Simulation summary

According to RPBE, C15 Laves phase BaPd2 (space group Fd-3m) (remark: doubtful) has a density of states within about 0.2 eV of the Fermi level of 0.256 states/eV per atom.
According to WC, LaNi2Ge2 (space group I4/mmm) has a density of states within about 0.2 eV of the Fermi level of 0.787 states/eV per atom.
At the LAK level, trigonal ordered SnSi1.5Ge0.5C2 (space group P3m1) (-0.75% biaxial strain in the (0001) plane) shows a density of states within about 0.2 eV of the Fermi level of 0.145 states/eV per atom.
At the PW91 level, orthorhombic ordered PtGe0.5Si0.5 (space group Pmm2) shows a density of states within about 0.2 eV of the Fermi level of 0.538 states/eV per atom and a mean Fermi velocity of 5.612 10⁵ m/s.
According to DFT (PBE), hexagonal CrTaS4 (space group P-6m2) (+4.5% biaxial strain in the (0001) plane, other dimensions held) has a density of states within about 0.2 eV of the Fermi level of 0.576 states/eV per atom.
At the DFT (PBE) level, tetragonal Fe2CoAu (space group P4/mmm) (-1.5% biaxial strain in the (110) plane) shows a density of states within about 0.2 eV of the Fermi level of 0.927 states/eV per atom, a mean Fermi velocity of 2.835 10⁵ m/s, a spin polarisation near the Fermi level of -67.55 %, a largest spin moment on one atom of 2.696 μB, an energy relative to the unstrained cell of 6.195 meV/atom and a mean in-plane stress, positive in tension of -5.166 GPa.
At the DFT-LDA level, orthorhombic ruthenium diboride (space group Pmmn) (+2.4% biaxial strain in the (001) plane) shows a density of states within about 0.2 eV of the Fermi level of 0.218 states/eV per atom.
According to vdW-DF-cx, hexagonal CuZn4As3 (space group P-6m2) has a density of states within about 0.2 eV of the Fermi level of 0.294 states/eV per atom.